Computed values

| Compound | Symmetry | Case | Functional | Calculated VBM–CBM gap [eV] |
|---|---|---|---|---|
| tetragonal Sn2AgPdLa | P4/nmm | (100)-oriented surface, 9.1 Å thick film | DFT (PBEsol) | 0.0 |
| La4N2O | - | (11-20) film, about 9 Å thick (on the ordered crystal's own axes), with Gd for the outermost La | hybrid DFT (HSE06) | 0.0 |
| tetragonal InPtMg | I4mm | (100)-oriented surface, 8.7 Å thick film | rev-vdW-DF2 | 0.0 |
| tetragonal ZnCu2CaBa2O6 | P4/mmm | (101)-oriented surface, 11.0 Å thick film | DFT (r2SCAN) | 0.0 |
| tetragonal CdTlF2Br | P4mm | sheet, 1-layer-thick film | EV93 | 0.8 |
| orthorhombic germanium monoxide (GeO) | Imm2 | sheet, 4L | MVS | 2.8 |
| GaVO2 | - | (11-20) film, thickness: approx. 8 Å, indexing: ordered cell | HISS | 0.0 |
| orthorhombic CoMn5 | Cmmm | (100)-oriented surface, 3.5 Å thick film | hybrid DFT (HSE06) | 0.0 |